Calculated properties

Task: estimate the vdW-DF-C09 result for Pt$_{Ag}$ in orthorhombic Ag$_{2}$Cu$_{3}$Al$_{8}$ [#65] (1 out of 4) (remark: doubtful: it includes the strain energy of another functional's geometry).
Answer: substitution energy -2.6 eV

Task: estimate the PET-OMat-S (machine-learned potential) result for Sn$_{Ti}$ in tetragonal CuTi$_{2}$Te$_{4}$ [#141] (1 out of 8).
Answer: substitution energy 1.2 eV

Task: estimate the r2SCAN+D3(BJ) result for Li$_{Cu}$ in chalcopyrite CuInS$_{2}$ [#122] (1 out of 8).
Answer: substitution energy -2.0 eV

Q: What does r²SCAN give for Te$_{Sb}$ (site 1 of 2) in monoclinic Ga$_{7}$As$_{5}$Sb$_{2}$ [#8] (1 out of 6) (remark: doubtful)?
A: The substitution energy is 0.3 eV.

Task: estimate the HSE06 result for Pb$_{Mn}$ in Cu3Au-type MnPt$_{3}$ (1 out of 8) (remark: doubtful: it includes the strain energy of another functional's geometry).
Answer: substitution energy 1.6 eV

Task: estimate the HSE06 result for Cl$_{O}$ (site 2 of 6) in monoclinic Ca$_{4}$LaB$_{3}$O$_{10}$ [#8] (1 out of 20).
Answer: substitution energy 5.2 eV

Q: What does r2SCAN+D3(BJ) give for As$_{P}$ (site 1 of 2) in orthorhombic In$_{2}$Al$_{2}$NP$_{3}$ [#25] (1 out of 12)?
A: The substitution energy is 0.3 eV.

Q: What does LDA give for N substituting for O (6-fold site) in Ca6TaO8 [I4/mmm] (1 in 16) (remark: doubtful: it includes the strain energy of another functional's geometry)?
A: The substitution energy is 2.7 eV.

Q: What does PBEsol give for a copper dopant on a boron site (6-fold site) in magnesium tetraboride (MgB₄) [Pnma] (1 out of 32)?
A: The substitution energy is 2.8 eV.

Task: estimate the r2SCAN+rVV10 result for Al$_{Mn}$ (site 2 of 2) in triclinic MnBi$_{2}$S$_{4}$ [#2] (1 out of 4) (remark: not the ground state; doubtful: it includes the strain energy of another functional's geometry).
Answer: substitution energy 0.7 eV

Task: estimate the r2SCAN+D3(BJ)+SOC result for S substituting for As in CuGa3As2Se2 [P-4m2] (1 in 8) (remark: doubtful: it includes the strain energy of another functional's geometry).
Answer: substitution energy 0.4 eV

Q: What does PET-OMat-S (machine-learned potential) give for Bi$_{Ti}$ in monoclinic ordered Hf$_{0.5}$Ti$_{0.5}$Se$_{1.5}$Te$_{0.5}$ [#11] (1 out of 4) (remark: doubtful: it includes the strain energy of another functional's geometry)?
A: The substitution energy is 2.8 eV.

Task: estimate the vdW-DF3-opt1 result for Al substituting for Pt in a sheet of PtSe2 (1 in 12) (remark: doubtful: it includes the strain energy of another functional's geometry).
Answer: substitution energy -0.6 eV

Q: What does PBEsol give for Ga$_{In}$ in monoclinic Hf$_{2}$TiInC [#10] (1 out of 6) (remark: doubtful: it relaxed to a cell whose proportions differ from the given one's by over 8%)?
A: The substitution energy is -0.4 eV.

Task: estimate the PBEsol result for Ir$_{Fe}$ (8-fold site) in η-Fe$_{5}$Si$_{3}$ (1 out of 20).
Answer: substitution energy 0.7 eV

Task: estimate the MACE-MPA-0 (machine-learned potential) result for Pd$_{Ir}$ in hexagonal RuIr$_{3}$ [#194] (1 out of 18).
Answer: substitution energy 0.6 eV

Q: What does HSE06 give for C$_{N}$ (next to 1 Al and 3 Ga) in orthorhombic ordered Ga$_{0.75}$Al$_{0.25}$N [#25] (1 out of 16) (remark: doubtful: it includes the strain energy of another functional's geometry)?
A: The substitution energy is 4.2 eV.

Task: estimate the HSE06 result for Rh$_{Cr}$ in C11b Cr$_{2}$Al (1 out of 18) (remark: doubtful: it includes the strain energy of another functional's geometry).
Answer: substitution energy -2.2 eV

Q: What does PBEsol give for B substituting for Cu in SrCu2O2 [I41/amd] (1 in 12)?
A: The substitution energy is -0.6 eV.

Task: estimate the PET-MAD-S 1.6 (machine-learned potential) result for Br$_{Se}$ (site 1 of 2) in rhombohedral Pd$_{3}$NiSe$_{6}$ [#146] (1 out of 24).
Answer: substitution energy 0.1 eV

Task: estimate the r²SCAN result for Cs$_{Rb}$ in triclinic RbICl [#2] (1 out of 10).
Answer: substitution energy -0.1 eV

Task: estimate the MACE-MPA-0 (machine-learned potential) result for Si$_{Ge}$ (next to 5 Ge, 2 Mo and 3 W) in orthorhombic ordered W$_{0.2}$Mo$_{0.8}$Ge$_{2}$ [#69] (1 out of 30).
Answer: substitution energy -0.4 eV

Task: estimate the r²SCAN result for Ba$_{Y}$ in rhombohedral YNbNi$_{2}$Sn$_{2}$ [#160] (1 out of 4) (remark: doubtful).
Answer: substitution energy 2.7 eV

Task: estimate the LDA result for Bi$_{Te}$ (3-fold site) in monoclinic ordered Sn$_{0.5}$Ge$_{0.5}$Se$_{0.75}$Te$_{0.25}$ [#6] (1 out of 4) (remark: doubtful: it includes the strain energy of another functional's geometry).
Answer: substitution energy 1.1 eV